DFT results

HSE06+D3(BJ) predicts that monoclinic MgNbVO2F8 (space group #8) (+3.6% strain applied along the [100] axis) has a calculated band gap Eg of 4.81 eV.